Computed values

Calculations on N on O's site next to S on O's site in wurtzite ZnO (P63mc) (charge 0, spin 1/2, about Cs symmetry, nucleus: Zn with 3 O at 1.96 to 1.99 Å and 1 N at 1.97 Å, 1.97 Å from the atom with the most spin, mean of 2 alike) with DD-PBE0 on HSE06 geometries yield a ⁶⁷Zn quadrupolar coupling constant CQ of 6.23 MHz and a spin density integrated over the atom's Voronoi cell of 0.028 electrons.